Computed values

Compound	Space group	Case	Functional	Remark	Surface energy [J/m2]	experiment
VCrO₄-III(110) slab	-	13.9 Å slab	PBE	-	1.3	-
Te-I(0001) slab	-	6.0 Å slab	PBEsol+D3(BJ)	doubtful: it includes the strain energy of another functional's geometry	0.6	-
BiPO4	Cmcm	(100) surface, 10.5 Å film	MACE-MPA-0 (machine-learned potential)	-	0.4	-
rutile TiO₂(001) slab	-	5.9 Å slab	PET-MAD-S 1.6 (machine-learned potential)	-	1.3	TiO2 (rutile, P42/mnm): mean surface energy 2.2 J/m² (anhydrous surface)
calcium germanide (CaGe)	Cmcm	(001) surface plane, 7.9 Å slab	LDA	-	0.9	-
tin lead silicide (Sn₂PbSi)	P2₁/m	(010) surface plane, 8.9 Å slab	r2SCAN	-	0.7	-
Gd-Pd compound GdPd₃	Pm3̄m	(111) surface plane, 4.7 Å slab	MACE-MPA-0 (machine-learned potential)	-	1.2	-
manganese zinc selenide (MnZn₄Se₅)	R3m	(112̄0) surface plane, 6.1 Å slab	AM05	doubtful: it includes the strain energy of another functional's geometry	0.5	-
Cr-Co-Cu compound CrCoCu	Imm2	(010) surface plane, 8.7 Å slab	PBE	doubtful	3.0	-
palladium antimonide (PdSb₂)	C2/c	(001) surface plane, 9.0 Å slab	MACE-MPA-0 (machine-learned potential)	-	0.6	-
ordered Ge₀.₅Si₀.₅O₂(001) slab	P2₁/c	9.4 Å slab	revPBE+D3(BJ)	doubtful: it includes the strain energy of another functional's geometry	2.0	-
titanium niobium germanide (TiNbGe₂)	Cmmm	(010) surface plane, 9.4 Å slab	PW91	doubtful: it includes the strain energy of another functional's geometry	0.9	-
hafnium silicide (Hf₂Si)	I4/mcm	(101) surface plane, 4.0 Å slab	LDA	-	2.4	-
Mn-Fe-Pd-Ni compound MnFePdNi	Pmm2	(110) surface plane, 4.3 Å slab	LDA	doubtful: it includes the strain energy of another functional's geometry	2.3	-
Sr-Cu-Ga compound SrCu₂Ga	R3̄m	(112̄0) surface plane, 8.4 Å slab	PBE	doubtful: it includes the strain energy of another functional's geometry	0.9	-
W-Mo compound W₂Mo	Fmmm	(010) surface plane, 6.7 Å slab	PBEsol	-	3.5	-
YScN2	C2/m	(010) surface, 5.0 Å film	PET-MAD-S 1.6 (machine-learned potential)	-	2.8	-
ordered Ta₀.₅Nb₀.₅Ru(110) slab	P4/mmm	4.3 Å slab	MACE-MPA-0 (machine-learned potential)	-	2.1	-
α-Co₂Si(010) slab	-	7.4 Å slab	SevenNet-0 (machine-learned potential)	-	1.9	-
W-Mo compound WMo₅	P2/m	(100) surface plane, 5.4 Å slab	EAM (force field)	-	2.8	-
quartz-type GeO₂(0001) slab	-	5.7 Å slab	PBE+D3(BJ)	doubtful: it includes the strain energy of another functional's geometry	1.8	-
WMo2	I4/mmm	(001) surface, 4.7 Å film	PET-OMAD-S (machine-learned potential)	-	3.6	-
Nb2CO	R-3m	(10-10) surface, 4.6 Å film	PBE	-	2.2	-
BaSb2O6	P-31m	(11-20) surface, 5.4 Å film	MACE-MPA-0 (machine-learned potential)	-	0.9	-